WNb3C3 (R3m) was studied in MACE-MPA-0 (machine-learned potential), where its lowest zone-center optical phonon frequency (negative if imaginary) equals 65.98 1/cm. Within DFT-r2SCAN, MgLaSn$_2$ (P4/mmm, tetragonal) (remark: without LO-TO splitting) is found to have a highest Γ-point phonon frequency of 188 1/cm. AgGeP (R3m, rhombohedral) was studied in DFT-PBEsol, where its volume equals 18.5 Å³ per atom. YAuNi (Imma, orthorhombic) was studied in DFT-HSE06, where its lowest zone-center optical phonon frequency (negative if imaginary) equals -41.61 1/cm. La$_3$ZnIn$_2$ (P4/mmm, tetragonal) ((001) biaxial strain, ε = +0.75%) was studied in PET-MAD-S 1.6 (machine-learned potential), where its lowest zone-center optical phonon frequency (negative if imaginary) equals 46.00 1/cm. V$_2$In (I4/mmm, tetragonal) (+3% uniaxial deformation along [001], cell otherwise fixed) was studied in r²SCAN+rVV10, where its ab-plane ρ × λ equals 9.001 10⁻¹⁶ Ω m², its ρ$_{0λ}$ along c equals 54.75 10⁻¹⁶ Ω m², its strain-induced change in total energy equals 8.980 meV/atom and its σ (uniaxial, tension positive) equals 5.930 GPa. Within DFT-HSE06, RuNi$_2$Cu (P$\bar{6}$m2, hexagonal) ((11$\bar{2}$0) biaxial strain, ε = -0.5%) is found to have a N(E) within ~0.2 eV of E$_F$ of 0.624 states/eV per atom, an average Fermi velocity of 5.247 10⁵ m/s, a strain-induced change in total energy of 0.613 meV/atom and a direction-averaged in-plane stress σ$_{ip}$ (positive for tension) of -1.765 GPa. Pb$_4$CdS$_3$Se$_2$ (I4mm, tetragonal) was studied in DFT-r2SCAN (remark: without LO-TO splitting), where its highest Γ-point phonon frequency equals 221 1/cm. BaAlSiN$_3$ (P2$_1$, monoclinic) was studied in DFT-r2SCAN, where its enthalpy of formation equals -1.39 eV/atom. Hg2Zn3S2Te3 (Imm2) (+1% uniaxial strain along [100]) was studied in DFT-PBEsol, where its lowest zone-center optical phonon frequency (negative if imaginary) equals 10.23 1/cm. Within DFT-HSE06, chalcopyrite AIS is found to have an enthalpy of formation of -0.55 eV/atom. Nb2VAlN2 (Imm2) was studied in PET-OMat-S (machine-learned potential), where its lowest zone-center optical phonon frequency (negative if imaginary) equals 171.6 1/cm. Within DFT-HSE06, CsInSe2 (I-4m2) (on the lattice of CsInTe2) (remark: without LO-TO splitting) is found to have a highest Γ-point phonon frequency of 188 1/cm. Within MACE-MPA-0 (machine-learned potential), Hf$_2$ZrGa$_3$ (Cmmm, orthorhombic) ((001) biaxial strain, ε = +1.5%) is found to have a volume of 18.9 Å³ per atom. TiMoNi (I4mm, tetragonal) was studied in AM05, where its N(E) within ~0.2 eV of E$_F$ equals 0.935 states/eV per atom, its average Fermi velocity equals 2.758 10⁵ m/s, its orientationally averaged unscreened plasma frequency equals 4.207 eV, its in-plane Drude plasma frequency equals 4.283 eV, its bare c-axis plasma frequency ω$_p$,c equals 4.052 eV and its direction-averaged ρλ equals 10.95 10⁻¹⁶ Ω m². CoPd$_3$ (P4/mmm, tetragonal) ((001) biaxial strain, ε = +1%) was studied in SOGGA, where its lowest zone-center optical phonon frequency (negative if imaginary) equals 119.9 1/cm. VPd$_5$ (Cmmm, orthorhombic) was studied in SevenNet-l3i5 (machine-learned potential) (remark: without LO-TO splitting), where its highest Γ-point phonon frequency equals 206 1/cm. Within DFT (LDA), TlInPbBr2I2 (Cm) (remark: doubtful: it includes the strain energy of another functional's geometry) is found to have an energy relative to the composition-weighted average of In$_2$PbBr$_2$I$_2$ and Tl$_2$PbBr$_2$I$_2$ in their C2/m forms of 0.687 meV/atom. SrZnO2 (Pnma) was studied in DFT-r2SCAN (remark: without LO-TO splitting), where its highest Γ-point phonon frequency equals 652 1/cm. Within DFT-r2SCAN, Cd$_2$HgZnSeS$_3$ (Pmm2, orthorhombic) is found to have a volume of 24.8 Å³ per atom. Within DFT-r2SCAN, Fe$_6$Al$_3$VSi$_2$ (Cmmm, orthorhombic) is found to have a N(E) within ~0.4 eV of E$_F$ of 0.697 states/eV per atom, a highest Γ-point phonon frequency of the simulation cell of 410.2 1/cm and an energy relative to the composition-weighted average of Fe$_2$AlSi and Fe$_2$AlV in their P4/mmm forms of -45.23 meV/atom. Sn$_4$SiS$_4$Se$_6$ (P3m1, trigonal) was studied in PET-OMAD-S+D3(BJ) (machine-learned potential), where its bulk modulus B$_0$ equals 44 GPa. Within HISS, Zn$_4$SeS$_2$Te (I$\bar{4}$, tetragonal) (+2% (100) biaxial strain, out-of-plane dimension fixed) is found to have a computed lowest direct bandgap of 2.843 eV. TiSi$_4$C$_5$ (I$\bar{4}$m2, tetragonal) was studied in GFN1-xTB (tight binding), where its computed lowest direct bandgap equals 0.885 eV.